Computed values

Q: What does PET-OMAD-S (machine-learned potential) give for CdAg2SiS2Se2 in Fmm2, No. 42 (remark: without LO-TO splitting)?
A: The highest-frequency Γ mode without LO–TO splitting is 460 1/cm.

Task: estimate the MACE-MPA-0 (machine-learned potential) result for Mo2TaTi2 in R-3m, No. 166 (remark: without LO-TO splitting).
Answer: highest-frequency Γ mode without LO–TO splitting 235 1/cm

Q: What does DFT (PBEsol) give for SrSbO2Cl in P2_1/m, No. 11 (remark: without LO-TO splitting)?
A: The highest-frequency Γ mode without LO–TO splitting is 638 1/cm.

Q: What does PET-OMat-S+D3(BJ) (machine-learned potential) give for LaCsTe2 in R-3m, No. 166 (remark: without LO-TO splitting)?
A: The highest-frequency Γ mode without LO–TO splitting is 140 1/cm.